When thallium aluminum molybdate (P-3m1) is calculated with mBEEF, the computed energy gap is 4.34 eV. When PtCd₂O₄ (Pbam) is calculated with PBEsol (remark: without LO-TO splitting), the highest phonon wavenumber at q = 0 (without LO–TO splitting) is 590 cm-1. When AgNCO (Cmcm) is calculated with r2SCAN+D4, the average volume per atom is 14.8 A^3/atom. We ran HSE06 on PdMoNb (P4/nmm) and found that its average volume per atom is 16.0 A^3/atom. When cubic dimagnesium silicide is calculated with r2SCAN, the unit cell dimension a is 6.328 Å, the volumetric mass density is 2.011 g/cm3, the average nearest-neighbour interatomic distance is 2.740 Å and the average distance d_avg from Mg to the 4 nearest atoms is 2.740 Å. Experimentally, it has a = 6.39 Å (fluorite, X-ray powder diffraction) and a density of 1.98 g/cm³ (300 K). We ran PBEsol+D3(BJ)-ATM on GaAlBP3 (Imm2) and found that its electron effective mass m* is 0.33 m₀. We ran r2SCAN on Ga₄AlNPAs₃ (Cm) and found that its mh* (harmonic average over directions) is 0.327 m₀, its ω_max(Γ) of the simulation cell is 572.9 cm-1 and its ΔE_mix vs. Cm Ga₅NPAs₃ and Cm Al₅NPAs₃ is 28.96 meV/atom. When Cu₂CdMg₃ (P4/mmm) is calculated with PBEsol, the ΔEf is -0.08 eV/atom. When SnCa₂SrO (P4/mmm) is calculated with r2SCAN, the ω_max(Γ) of the simulation cell is 384.7 cm-1. We ran MACE-MPA-0 (machine-learned potential) on PbTi₂Sr₃O₉ (P-3m1) (remark: without LO-TO splitting) and found that its highest phonon wavenumber at q = 0 (without LO–TO splitting) is 762 cm-1. We ran PBEsol on Au₅La (P6/mmm) (remark: without LO-TO splitting) and found that its highest phonon wavenumber at q = 0 (without LO–TO splitting) is 197 cm-1. When SnC₃Si₆ (Cm) is calculated with PET-OMAD-S (machine-learned potential), the average volume per atom is 15.0 A^3/atom. We ran PBEsol on Sn₂LiI₅ (C2) (+2% uniaxial strain along [100], other dimensions held) and found that its ε(0) is 30.0. When CdAl4As4S (R3m) (+1% biaxial strain in the (10-10) plane, other dimensions held) is calculated with LDA, the computed energy gap is 1.22 eV. When BiSc3S2Te4 (R3m) is calculated with LDA, the average volume per atom is 26.5 A^3/atom. When Ni₂Cu₂PdSc (Imm2) is calculated with PBEsol, the polycrystalline longitudinal sound velocity is 5.660 km s⁻¹, the transverse elastic wave velocity in the polycrystal is 3.014 km s⁻¹ and the Debye temperature ΘD from the average sound velocity is 428.8 K. When SnAlS₂ (I4/mcm) is calculated with MACE-MPA-0 (machine-learned potential), the average volume per atom is 23.9 A^3/atom. We ran PET-OMat-S (machine-learned potential) on Ga₂Mn₂La (I4/mmm) (remark: not the ground state) and found that its ΔEf is -0.23 eV/atom. When Sn₂Cd₄SeTe₅ (P3m1) (on the lattice of Pb4Sn2SeTe5) is calculated with PBEsol, the average DOS within approximately ±0.4 eV of the Fermi level is 0.179 states/eV per atom. When SnGe₃ (R3m) (+1% biaxial strain in the (0001) plane, other dimensions held) is calculated with PBEsol, the computed energy gap is 0.00 eV. We ran PET-MAD-S 1.6 (machine-learned potential) on VHfCN (P-6m2) and found that its Voigt–Reuss–Hill shear modulus is 160.4 GPa, its polycrystalline Young's modulus (Hill) is 398.0 GPa, its stiffness matrix element C11 is 479.6 GPa, its stiffness matrix element C12 is 143.2 GPa, its stiffness matrix element C13 is 121.0 GPa and its stiffness matrix element C33 is 573.6 GPa. We ran PBEsol on AuAgIr₂Lu₄C₂ (I4/mmm) and found that its average volume per atom is 17.7 A^3/atom. When Se₂PtS₆ (C2/m) is calculated with rVV10 (remark: doubtful), the mh* (harmonic average over directions) is 1.003 m₀. We ran PET-OMat-S (machine-learned potential) on Rb2HgSiSe4 (I-42m) (on the lattice of K2HgSiSe4) and found that its lowest ω_opt(Γ) (< 0 if imaginary) is 36.19 cm-1.